First-principles data

formula, symmetry, functional, result
Ho5Tl3, I4/mcm, r2SCAN meta-GGA, "electrons per atom (filled shells, Ho 5d) 1.9; band centre from the Fermi level (filled shells, Ho 5d) -1.64 eV; electrons per atom (filled shells, Tl 6s) 1.3; band centre from the Fermi level (filled shells, Tl 6s) -7.05 eV; electrons per atom (filled shells, Tl 6p) 2.6; band centre from the Fermi level (filled shells, Tl 6p) -1.74 eV"
W3MoTe4Se4, P3m1, r²SCAN+rVV10, "electrons per atom (filled shells, W 5d) 5.1; band centre from the valence band top (filled shells, W 5d) -2.79 eV; electrons per atom (filled shells, Mo 4d) 5.2; band centre from the valence band top (filled shells, Mo 4d) -3.32 eV; electrons per atom (filled shells, Te 5s) 1.8; band centre from the valence band top (filled shells, Te 5s) -11.43 eV"
Sc4MgRu2Ga, R-3m, r2SCAN meta-GGA, "electrons per atom (filled shells, Sc 3d) 1.9; band centre from the Fermi level (filled shells, Sc 3d) -1.80 eV; electrons per atom (filled shells, Ru 4d) 7.6; band centre from the Fermi level (filled shells, Ru 4d) -1.99 eV; electrons per atom (filled shells, Ga 4s) 1.2; band centre from the Fermi level (filled shells, Ga 4s) -6.77 eV"
SrLa2In3, P4/mmm, r2SCAN meta-GGA, "electrons per atom (filled shells, La 5d) 2.2; band centre from the Fermi level (filled shells, La 5d) -1.87 eV; electrons per atom (filled shells, La 4f) 0.1; band centre from the Fermi level (filled shells, La 4f) -1.01 eV; electrons per atom (filled shells, In 5s) 1.3; band centre from the Fermi level (filled shells, In 5s) -5.35 eV"